Computed values

formula	case	functional	remark	quadrupole coupling C_Q of ²H [MHz]	field-gradient asymmetry η
melt-quenched amorphous InGaZnO4 (quench rate 3 K/ps)	H atom (neighbours Ga at 1.52 Å (which has 3 O), Zn at 2.18 Å (4 O); nearest O at 2.04 and 2.60 Å) at an O vacancy holding one H (charge -1; as H on metal; the missing O was bonded to 1 In, 1 Ga and 2 Zn; nearest metals Ga at 1.2 Å, Ga at 1.7 Å, Ga at 2.8 Å, Zn at 3.0 Å and In at 3.3 Å)	r2SCAN	such values missed their lab check, which had only other elements; a learned potential made the glass; it may ionize in a larger cell; metals trap two of the electrons, and in HSE06 such forms are almost never as stable as charge +1	0.079	0.12